DFT results

Q: What does r²SCAN give for Rb₃SrZn₂F₉ (P3̄m1)?
A: The computed lowest direct bandgap is 5.45 eV.

Q: What does r²SCAN give for SrCu₂BS₄ (I4̄2m)?
A: The volume is 17.5 Å3/atom.

Task: estimate the r²SCAN+rVV10 result for C₁₅H₁₆O₄ (P2₁).
Answer: volume 9.0 Å3/atom

Task: estimate the r²SCAN result for Pb(OH)I (Pnma).
Answer: shear modulus 11.2 GPa, E-modulus 29.1 GPa, Poisson's ratio (μ) 0.30, D_calc 6.59 g/cm3, bulk modulus of elasticity 24.5 GPa and A^U 0.20
When it is measured, the density is 6.827 g/cm³ (iodolaurionite, single crystal, 288 K, specific gravity).

Q: What does r²SCAN give for ordered MgIn₀.₅Al₀.₅ (Pmmm)?
A: The mean net atomic charge of Mg from Bader analysis is 1.46 e, the mean net atomic charge of In from Bader analysis is -1.49 e and the mean net atomic charge of Al from Bader analysis is -1.43 e.

Task: estimate the r²SCAN result for Na₂AgUS₄ (P2/m).
Answer: effective mass of holes at 2° to the a-axis 0.49 m_0, hole effective mass along the b axis 0.91 m_0 and hole effective mass at 2° from the normal to the ab plane 6.3 m_0

Task: estimate the r²SCAN+rVV10 shifted to the HSE06 gap result for C₁₁H₁₂O₆ (P1̄).
Answer: optical absorption edge at 1 μm⁻¹ (direct transitions only) 4.08 eV, computed absorption onset energy minus bandgap 0.05 eV, optical absorption edge at 10 μm⁻¹ (direct transitions only) 4.10 eV, direct absorption coefficient at 589 nm 0.00 per μm and ideal PCE at 0.5 μm absorber thickness (direct transitions only) 0.0 %

Q: What does r²SCAN give for Na₃Hg₂ (P4₂/mnm)?
A: The occupation n_5d per Hg atom is 10 and the Hg 5d-band center vs. EF (occupied states) is -7.54 eV.

Q: What does r²SCAN give for MnCu₇ (Fm3̄m)?
A: The stiffness matrix element C11 is 188 GPa, the stiffness matrix element C12 is 129 GPa and the stiffness matrix element C44 is 88.4 GPa.

Q: What does r²SCAN+rVV10 give for Fr₂TlAlCl₆ (Fm3̄m)?
A: The density of states effective mass for electrons is 1.2 m_0, the Nc at 300 K is 3.1e+19 per cm³, the gap to the next-higher conduction band is 1.49 eV, the hole effective mass is 1.3 m_0, the hole density-of-states effective mass is 6.2 m_0 and the Nv at 300 K is 3.9e+20 per cm³.

Task: estimate the r²SCAN result for HoMoB₄ (Pbam).
Answer: ΔEf -0.70 eV per atom

Task: estimate the r²SCAN result for SrPdCuSbAs (P4/nmm).
Answer: D_calc 7.08 g/cm3

Q: What does r²SCAN+rVV10 give for HgNp₂Cl₆ (C2/m)?
A: The volume is 32.5 Å3/atom.

Task: estimate the r²SCAN result for Ni2RhIr (Cm).
Answer: magnitude of ms(Rh) with SOC 0.30 Bohr magnetons, magnitude of ms(Ir) with SOC 0.21 Bohr magnetons and total spin magnetization with SOC 1.59 μB per formula unit

Q: What does r²SCAN give for Ca₂Cu₆Ge₅ (I4/mmm)?
A: The ΔEf is -0.29 eV per atom.

Q: What does r²SCAN give for MnNi4Ga (C2/m)?
A: The occupation n_3d per Mn atom is 5.6, the Mn 3d-band center vs. EF (occupied states) is -2.86 eV, the occupation n_3d per Ni atom is 8.9, the Ni 3d-band center vs. EF (occupied states) is -1.84 eV, the occupation n_4s per Ga atom is 1.3 and the Ga 4s-band center vs. EF (occupied states) is -7.80 eV.